Computed values

indium gallium nitride (In$_5$GaN$_6$) (space group Cm, monoclinic), point defect O$_{N}$ (site 6 of 6), 5.56% O doping by r2SCAN meta-GGA => a-axis length 12.85 Å, b lattice parameter 3.495 Å, lattice parameter c 8.268 Å, avg. dopant–NN distance (4 neighbors) 2.210 Å, lattice volume change on a per-atom basis 0.810 %
Pd-Sn compound PdSn$_2$ (space group Fm-3m, cubic), point defect V$_{Sn}^{×}$, supercell of 24 atoms by DFT (PBEsol) => N(E) within ~0.4 eV of E$_F$ 0.424 states/eV per atom
Sr4SnP (space group P4/mmm), neutral P vacancy, 24-atom cell by TM => N(E) within ~0.4 eV of E$_F$ 0.502 states/eV per atom
calcium indium oxide (Ca$_6$InO$_8$) (space group Fm-3m, cubic) by r2SCAN+SOC => N(E) within ~0.4 eV of E$_F$ 0.649 states/eV per atom
NbMo$_3$S$_4$Se$_4$ (space group Pmm2, orthorhombic), point defect Sb$_{Se}$ (next to 3 Mo), 1/8 substitution by HSE06+D3(BJ) (remark: doubtful: it includes the strain energy of another functional's geometry) => ΔE$_{sub}$ 2.00 eV
Pd-Au-Zn compound Pd$_8$AuZn$_2$ (space group C2/m, monoclinic), (100) face, 13.1 Å thick film by HISS => N(E) within ~0.2 eV of E$_F$ 0.436 states/eV per atom
cadmium mercury zinc sulfide (CdHg$_3$Zn$_6$S$_{10}$) (space group Pm, monoclinic) by DFT-LDA (remark: doubtful: it includes the strain energy of another functional's geometry) => enthalpy of formation -0.75 eV/atom
Zr-Au-Cu compound ZrAuCu$_4$ (space group F-43m, cubic) by DFT (PBEsol) => enthalpy of formation -0.30 eV/atom
Y$_2$Ni$_8$InSnAl$_4$ (space group C2/m, monoclinic) by DFT (PBEsol) => enthalpy of formation -0.42 eV/atom
zirconium tungsten cobalt silicide (ZrWCoSi$_2$) (space group I-4m2, tetragonal), point defect V$_{Si}^{×}$, supercell of 25 atoms by DFT (PBEsol) => N(E) within ~0.4 eV of E$_F$ 0.830 states/eV per atom, net magnetic moment of the simulation cell (spin only) 0.000 μ_B, highest spin magnetic moment among all atomic sites 0.000 μ_B
Ba-Sn-Bi compound Ba$_2$SnBi$_2$ (space group P4/mbm, tetragonal), (100) face, 12.6 Å thick film by r2SCAN+SOC (remark: doubtful: it includes the strain energy of another functional's geometry) => surface energy γ 0.37 J/m²
Sr-Cu-Al compound Sr$_3$Cu$_4$Al$_2$ (space group C2/m, monoclinic), (110) face, 16.0 Å thick film by r2SCAN meta-GGA => work function 2.88 eV
LiPVO$_4$F (space group P-1, triclinic), point defect Mo$_{V}$ (site 1 of 2), 25% Mo doping by HSE12s => computed maximum gap around the Fermi energy 2.994 eV, computed energy gap between occupied and unoccupied states 2.994 eV, net magnetic moment of the simulation cell (spin only) 9 μ_B
hcp elemental tin (space group P6$_3$/mmc, hexagonal), (0001) face, 10.7 Å thick film by r2SCAN meta-GGA => surface energy γ 0.30 J/m² [measured: Sn (phase not stated): mean surface energy 0.68 J/m² (at melting point)]
magnesium molybdenum indium oxide (Mg$_2$MoInO$_6$) (space group R3, rhombohedral), point defect Be$_{Mg}$ (site 1 of 2), 1/8 substitution by r2SCAN+D3(BJ)-ATM => net magnetic moment of the simulation cell (spin only) 4 μ_B, highest spin magnetic moment among all atomic sites 0.609 μ_B
sodium rhenate(VII) (space group I4$_1$/a, tetragonal), (001) face, 5.8 Å thick film by SevenNet-l3i5 (machine-learned potential) => surface energy γ 0.16 J/m²